DD-r²SCAN run on monoclinic hafnia, pair made of a substitutional La impurity at the Hf site and an O vacancy defect, O sublattice position coordinated by 3 Hf atoms, mean separation 2.08 Å, total spin magnetization 1 μB (charge state 0), 0 μB (charge state -1) (remark: such barriers missed their lab check, and real ones can be far lower) finished: classical capture barrier from the configuration-coordinate curves (electron capture at charge 0) = 0.09 eV, Marcus capture barrier (electron capture at charge 0) = 0.07 eV
HISS run on bixbyite indium(III) oxide, O self-interstitial, μ_tot(q = -1) = 1 μB, μ_tot(q = -2) = 0 μB (remark: one charge is never the lowest (negative U); the host also self-traps holes; from an extrapolated curve; such barriers missed their lab check, and real ones can be far lower) finished: classical capture barrier from the configuration-coordinate curves (hole capture at charge -2) = 0.37 eV
HISS run on silicon (Si), pair made of a substitutional Sb impurity and a Cl interstitial defect, spin state with total moment 1 μB for defect charge +1 and 0 μB for defect charge 0, metastable form of the defect at charge 0 (remark: one charge is never the lowest (negative U); the pair isn't bound at some charges; one vibration describes it poorly; from an extrapolated curve; such barriers missed their lab check, and real ones can be far lower) finished: classical capture barrier from the configuration-coordinate curves (electron capture at charge +1) = 0.10 eV
HISS run on β-gallium(III) oxide (space group C2/m), C interstitial defect, spin state with total moment 1 μB for defect charge +1 and 0 μB for defect charge 0, metastable form of the defect at charge +1 (remark: one charge is never the lowest (negative U); the host also self-traps holes; such barriers missed their lab check, and real ones can be far lower) finished: classical capture barrier from the configuration-coordinate curves (hole capture at charge 0) = 1.02 eV, Marcus capture barrier (hole capture at charge 0) = 0.72 eV
r²SCAN run on cubic diamond (carbon), pair made of a substitutional Ge impurity and a single vacancy, μ_tot(q = +1) = 1 μB, μ_tot(q = 0) = 2 μB (remark: such barriers missed their lab check, and real ones can be far lower) finished: classical capture barrier from the configuration-coordinate curves (hole capture at charge 0) = 0.30 eV, Marcus capture barrier (hole capture at charge 0) = 0.21 eV
DD-r²SCAN run on indium phosphide (InP), substitutional Si impurity at the P site, μ_tot(q = 0) = 1 μB, μ_tot(q = -1) = 0 μB (remark: from an extrapolated curve; such barriers missed their lab check, and real ones can be far lower) finished: classical capture barrier from the configuration-coordinate curves (electron capture at charge 0) = 0.91 eV, classical capture barrier from the configuration-coordinate curves (hole capture at charge -1) = 0.07 eV, Marcus capture barrier (hole capture at charge -1) = 0.04 eV
HISS run on 4H-silicon carbide, pair made of a substitutional P impurity at the Si site and a H interstitial defect, hexagonal Si site, spin moment 1 μB in charge state +1 and 0 μB in charge state 0, metastable in charge state +1 (remark: one charge is never the lowest (negative U); such barriers missed their lab check, and real ones can be far lower) finished: classical capture barrier from the configuration-coordinate curves (electron capture at charge +1) = 1.90 eV, Marcus capture barrier (electron capture at charge +1) = 0.92 eV, classical capture barrier from the configuration-coordinate curves (hole capture at charge 0) = 0.00 eV, Marcus capture barrier (hole capture at charge 0) = 0.00 eV
HISS run on monoclinic zirconium dioxide (space group P21/c), Zr vacancy defect, μ_tot(q = -3) = 1 μB, μ_tot(q = -4) = 0 μB (remark: one charge is never the lowest (negative U); such barriers missed their lab check, and real ones can be far lower) finished: classical capture barrier from the configuration-coordinate curves (electron capture at charge -3) = 0.60 eV, Marcus capture barrier (electron capture at charge -3) = 0.62 eV
DD-r²SCAN run on diamond-cubic Ge (space group Fd-3m), Cu on Ge's site, net spin 1 μB at charge -2 and 0 μB at charge -3 (remark: such barriers missed their lab check, and real ones can be far lower) finished: classical capture barrier from the configuration-coordinate curves (electron capture at charge -2) = 0.01 eV, Marcus capture barrier (electron capture at charge -2) = 0.01 eV, Marcus capture barrier (hole capture at charge -3) = 1.06 eV
HSE06 run on monoclinic IGZO (InGaZnO4) (space group P2/m), substitutional Cr impurity at the Ga site, ordered cation arrangement, net magnetization 2 μB (q = +1), 3 μB (q = 0) (remark: such barriers missed their lab check, and real ones can be far lower) finished: classical capture barrier from the configuration-coordinate curves (electron capture at charge +1) = 0.02 eV, Marcus capture barrier (electron capture at charge +1) = 0.02 eV, classical capture barrier from the configuration-coordinate curves (hole capture at charge 0) = 0.11 eV, Marcus capture barrier (hole capture at charge 0) = 0.08 eV
DD-r²SCAN run on α-quartz silica, pair made of a substitutional As impurity at the Si site and an O vacancy defect, spin state with total moment 0 μB for defect charge +1 and 1 μB for defect charge 0, metastable form of the defect at charge 0 (remark: one vibration describes it poorly; from an extrapolated curve; such barriers missed their lab check, and real ones can be far lower) finished: classical capture barrier from the configuration-coordinate curves (electron capture at charge +1) = 0.03 eV, Marcus capture barrier (electron capture at charge +1) = 0.00 eV
HSE06 run on wurtzite GaN (space group P63mc), Cd on Ga's site next to a vacancy of N, net spin 1 μB at charge +1 and 0 μB at charge 0 (remark: one charge is never the lowest (negative U); such barriers missed their lab check, and real ones can be far lower) finished: classical capture barrier from the configuration-coordinate curves (electron capture at charge +1) = 0.85 eV, Marcus capture barrier (electron capture at charge +1) = 1.10 eV, classical capture barrier from the configuration-coordinate curves (hole capture at charge 0) = 0.00 eV, Marcus capture barrier (hole capture at charge 0) = 0.01 eV
HSE06 run on beta-silicon nitride, substitutional Pt impurity at the Si site, μ_tot(q = 0) = 0 μB, μ_tot(q = -1) = 1 μB (remark: such barriers missed their lab check, and real ones can be far lower) finished: classical capture barrier from the configuration-coordinate curves (hole capture at charge -1) = 1.02 eV, Marcus capture barrier (hole capture at charge -1) = 0.51 eV
DD-r²SCAN run on gallium arsenide (GaAs), Ir interstitial defect, spin state with total moment 2 μB for defect charge +1 and 1 μB for defect charge 0, metastable form of the defect at charge +1 (remark: the spin is unsure; from an extrapolated curve; such barriers missed their lab check, and real ones can be far lower) finished: classical capture barrier from the configuration-coordinate curves (hole capture at charge 0) = 0.01 eV
HSE06 run on zinc-blende SiGe (space group F-43m), interstitial Si, an ordered alloy, net spin 1 μB at charge +1 and 0 μB at charge 0 (remark: one charge is never the lowest (negative U); one vibration describes it poorly; from an extrapolated curve; such barriers missed their lab check, and real ones can be far lower) finished: classical capture barrier from the configuration-coordinate curves (electron capture at charge +1) = 0.48 eV
DD-r²SCAN run on α-aluminum oxide (space group R-3c), Co interstitial defect, spin state with total moment 2 μB for defect charge +3 and 3 μB for defect charge +2, metastable form of the defect at charge +3 (remark: a lower electronic state was found; from an extrapolated curve; such barriers missed their lab check, and real ones can be far lower) finished: classical capture barrier from the configuration-coordinate curves (hole capture at charge +2) = 0.00 eV
DD-r²SCAN run on HfZrO4 (space group Pc), Cu on Hf's site, net spin 4 μB at charge +1 and 3 μB at charge 0 (remark: one charge is never the lowest (negative U); the same atoms are lower as another defect; the spin is unsure; the host also self-traps holes; such barriers missed their lab check, and real ones can be far lower) finished: classical capture barrier from the configuration-coordinate curves (hole capture at charge 0) = 0.00 eV, Marcus capture barrier (hole capture at charge 0) = 0.00 eV
HSE06 run on hafnon (hafnium silicate), Hf vacancy defect, μ_tot(q = -2) = 0 μB, μ_tot(q = -3) = 1 μB (remark: a lower electronic state was found; one charge is never the lowest (negative U); one vibration describes it poorly; such barriers missed their lab check, and real ones can be far lower) finished: classical capture barrier from the configuration-coordinate curves (electron capture at charge -2) = 0.00 eV, Marcus capture barrier (electron capture at charge -2) = 0.11 eV, classical capture barrier from the configuration-coordinate curves (hole capture at charge -3) = 0.03 eV, Marcus capture barrier (hole capture at charge -3) = 0.12 eV